First-principles data

Within PBEsol on rescaled r2SCAN geometries, a freestanding 1.22 nm thick membrane with (112) surface orientation, made of tetragonal Pt2Si (I4/mmm) (6-layer slab at 300 K, current in the [11-1] direction) (remark: not checked against measurements) is found to have a ballistic conductance per width (Fermi level shifted by -0.2 eV) of 9.34 G₀/nm, a ballistic conductance per width (Fermi level shifted by -0.1 eV) of 9.08 G₀/nm, a ballistic conductance per width (Fermi level shifted by +0.1 eV) of 8.23 G₀/nm and a ballistic conductance per width (Fermi level shifted by +0.2 eV) of 10.2 G₀/nm.